First-principles data

Q: What does PBE+D3(BJ) give for In2Ga6Te3Se5 (P3m1) (under 1 GPa)?
A: The CBM effective mass is 0.07 m_e.